DFT results

An O atom (bonded to 2 In and 1 Ga at 1.82 to 2.16 Å) in a-InGaZnO$_{4}$ (low density, 4.75 g/cc) (defect-free quenched configuration #2) was studied in HSE06 on r²SCAN geometries (remark: such values missed their lab check; a learned potential made the glass), where its oxygen-17 quadrupolar coupling C_Q equals 5.49 MHz.
The reaction Ru(chd)(CO)3 → Ru(chd)(CO)2* + CO (Ru(chd)(CO)3 = tricarbonyl(1,3-cyclohexadiene)ruthenium) at a full inhibitor layer of acetic acid (bound by AcOH + OH* → C2H3O2* + H2O; 3.4 per nm²) on a-SiO$_{2}$ with an OH site density of 4.1 sites/nm² (1.45 nm² periodic slab, gas held at 10 Pa) was studied in transition-state theory on r²SCAN+rVV10 (remark: not checked against measurements; one patch of a glass that a learned potential made; the slab has a lower form; with estimated vibrations), where its log10 of the rate coefficient for desorption of the gaseous product in s⁻¹ at 250 °C equals 11.1 and its log10 of the reaction probability per surface collision at 250 °C equals -14.7.
Within PBE0-D3(BJ), the gas-phase reaction SiH3Me + NH3 → SiH3(NH2) + CH4 is found to have a transition-state imaginary wavenumber (magnitude) of 1185 1/cm, a breaking N-H bond length in the transition state of 1.166 Å, a breaking Si-C bond length in the transition state of 2.342 Å, a d$_{TS}$(C-H), forming bond of 1.560 Å and a d$_{TS}$(Si-N), forming bond of 1.876 Å.
CH$_{3}$CCH on a C54 TiSi$_{2}$(131) surface terminated by both Si and Ti atoms (indexed with a < b < c) was studied in detailed balance with unit sticking on r²SCAN+rVV10//rev-vdW-DF2 (remark: the same calculation in rev-vdW-DF2 missed its lab check on binding energies), where its desorption rate constant at 200 °C, log10(k/s⁻¹) equals -13.2, its desorption rate constant at 300 °C, log10(k/s⁻¹) equals -7.8 and its desorption rate constant at 400 °C, log10(k/s⁻¹) equals -4.0.
The Al$_{Si}$–V$_{Si}$ pair in diamond cubic Si (Fd-3m) (total magnetic moment 2 μB for q = -1 and 1 μB for q = -2) was studied in DD-r²SCAN (remark: the spin is unsure; it has rearranged away from the named sites; from an extrapolated curve; such barriers missed their lab check, and real ones can be far lower), where its classical thermal barrier for electron capture from the 1D configuration-coordinate model, starting charge state -1 equals 0.01 eV.
The reaction O-H* + MoOF4 → O-MoOF3* + HF on a-Ta$_{2}$O$_{5}$ with an OH site density of 4.7 sites/nm² (1.27 nm² supercell) was studied in ωB97M-V//r²SCAN+rVV10 (remark: r2SCAN+rVV10 missed its lab check on barriers; a lower path may exist; a proton moves first, over the path's highest saddle; includes a surface proton's move; one patch of a glass that a learned potential made; the slab has a lower form), where its energy barrier with respect to the adsorbed state equals 0.47 eV.
the gas-phase reaction GeH4 + HF → GeH3F + H2 was studied in transition-state theory on ωB97M(2)//PBE0-D3(BJ) (remark: not checked against measurements; a structure keeps a stray imaginary mode; the barrier from the reactants' complex may be much higher), where its log10 of the pseudo-first-order rate constant in s⁻¹ at 100 Pa of co-reactant and 200 °C equals -14.2, its log10 of the pseudo-first-order rate constant in s⁻¹ at 100 Pa of co-reactant and 300 °C equals -10.9 and its log10 of the pseudo-first-order rate constant in s⁻¹ at 100 Pa of co-reactant and 400 °C equals -8.6.
Ru(CH$_{3}$)(CO) on Ru(0001) was studied in rev-vdW-DF2 (remark: this method missed its lab check; some starts fell apart, so it may be short-lived), where its formation energy (reference phases: Ru(s), CH$_{4}$(g), H$_{2}$O(g), H$_{2}$(g)) equals 2.24 eV.
the gas-phase dissociative ionization e⁻ + RhO3 → RhO2 + O⁺ + 2 e⁻ was studied in CCSD(T)//ωB97X-D3(BJ) (remark: not checked against measurements), where its thermodynamic threshold (T = 0 K) equals 16.26 eV.
Within PBEsol ΔSCF on r²SCAN+rVV10 geometries, a C atom (bonded to 2 H and 2 C; level with the adsorbate-free surface's top heavy atom) of intact adsorbed BuSH on amorphous HfO2 with 6.7 OH per nm² (coverage 0.84 per nm²) (remark: its lab check passed, but had no case like this; one small patch, and a learned potential made the glass) is found to have an E$_{B}$(C 1s) (adsorbate-free surface E$_{vac}$ = 0, calibrated to one experimental line) of 289.35 eV.
AlCp adsorbed on Al-terminated Al3Ti(110) was studied in detailed balance with unit sticking on RPBE//rev-vdW-DF2 (remark: the same calculation in rev-vdW-DF2 missed its lab check on binding energies), where its desorption rate constant at 200 °C, log10(k/s⁻¹) equals 3.1, its desorption rate constant at 300 °C, log10(k/s⁻¹) equals 5.3 and its desorption rate constant at 400 °C, log10(k/s⁻¹) equals 6.8.
Within harmonic transition-state theory on rev-vdW-DF2, MoO$_{2}$Br* → MoOBr* + O* on Mo(111) (remark: this method missed its lab check on barriers) is found to have a lg(k$_{fwd}$/s⁻¹) at 200 °C of 4.1, a lg(k$_{fwd}$/s⁻¹) at 300 °C of 5.6, a lg(k$_{fwd}$/s⁻¹) at 400 °C of 6.8 and a common logarithm of the rate constant of the back reaction in s⁻¹ per site, at 300 °C and unit coverages of 8.2.
Within HSE06, an adatom of O on free-standing monolayer MoS2 (2H) under 2% biaxial compression (remark: not checked against measurements) is found to have an uncharged-defect formation energy (μ from O$_{2}$ gas) of -0.30 eV.
Within HSE06 on r²SCAN geometries, slip by 1/2[1-10] on the (111) plane in SiC (F-43m) (shuffle-type slip, 2×10²⁰ h⁺/cm³ of free carriers) (remark: not checked against measurements) is found to have a γ$_{us}$ (normal and lateral relaxation) of 3808 mJ/m².
Within r²SCAN + Boltzmann transport with electron-phonon scattering, C15 Al$_{2}$Sc (remark: this method missed its lab check on Hall coefficients for a constant mean free path) is found to have an ordinary Hall coefficient for ω$_{cτ}$ ≪ 1 at 295 K (R$_{H}$ < 0 for electrons) of 2.65 ×10⁻¹⁰ m³/C and a phonon-limited Hall mobility μ$_{H}$ at 295 K of 17 cm2/V·s.
PF on Co(0001) was studied in optB88-vdW//rev-vdW-DF2 (remark: the same calculation in rev-vdW-DF2 missed its lab check), where its energy of formation from HF(g), PH$_{3}$(g) and H$_{2}$(g) equals -1.87 eV.
Within rev-vdW-DF2, a TiSi(201) slab (Pnma) (outer planes as cut: Si/Si/TiSi/Ti at depths of 0.0/0.3/0.9/1.5 Å, axes: 6.5 × 3.6 × 5.0 Å) (remark: not checked against measurements) is found to have an E$_{surf}$ (at mid-range chemical potentials) of 2.37 J m⁻², an E$_{surf}$ (Si-poor limit) of 2.46 J m⁻² and an E$_{surf}$ (Si-rich limit) of 2.29 J m⁻².
Within r²SCAN-D4/SMD//B3LYP-D4 with no outer waters and a literature proton hydration energy, the acid dissociation [Cu(C$_{6}$H$_{5}$N$_{3}$)(H$_{2}$O)$_{5}$]²⁺ ⇌ [Cu(C$_{6}$H$_{4}$N$_{3}$)(H$_{2}$O)$_{4}$]⁺ + H$_{2}$O + H⁺ in water (ligand, in any protonation state: benzotriazole) (remark: the same calculation in ωB97M-V/SMD missed its lab check; the method's mean absolute error on like measurements is 4.0 log units; a structure keeps a stray imaginary mode) is found to have a −log K$_{a}$ at 25 °C of 2.5.